Computed values

With scalar-relativistic PBE0, we obtain for an isolated pair of neutral Cs and Hf atoms (lowest electronic state found, relative to the separate atoms) (remark: not checked against measurements) a pair interaction energy at an interatomic distance of 0.9 Å of 480.7 eV, a pair interaction energy at an interatomic distance of 1 Å of 311.0 eV and a pair interaction energy at an interatomic distance of 1.1 Å of 205.4 eV.
With CCSD(T)//ωB97X-D3(BJ), we obtain for Cl⁺ fragment ion production via e⁻ + SiHCl → SiH + Cl⁺ + 2e⁻ in the gas phase (remark: not checked against measurements) a 0 K thermochemical threshold energy of 17.28 eV.
Calculations on the sixth intermediate in the aqueous cleavage of the Si-N bond of Si(NH2)2(OH)-NHSiH3 (a cluster model of silicon nitride) by HF (3 further explicit waters, etchant at 1 mol/L, associative path; at this point: adduct) with ωB97M-V/SMD//B3LYP-D4 yield a Si(central)–N(leaving) Wiberg index of 0.34, a charge of the central Si in Knizia's intrinsic atomic orbital scheme of 1.80 e, a leaving-nitrogen IAO charge of -0.93 e and a WBI of the newly formed Si–F bond of 0.47.
With r2SCAN, we obtain for B-doped 4H-SiC (P6₃mc, 1.56% of C sites substituted, 7.6×10²⁰ cm⁻³) (periodic array of neutral dopants, site beside 4 Si (quasi-cubic), at the undoped r2SCAN lattice, site symmetry 3m) (remark: not checked against measurements; another form is close in energy, and other methods may prefer it) an avg. NN bond length at the B atom of 1.929 angstrom, a shortest B nearest-neighbor distance of 1.917 angstrom, a d_max(B–NN) of 1.933 angstrom, a B off-center displacement of 0.01 angstrom, a mean radius R_1 of the replaced atom's first coordination shell in the dopant-free host of 1.887 angstrom and a mean lattice strain Δa/a on cell relaxation of 0.122 %.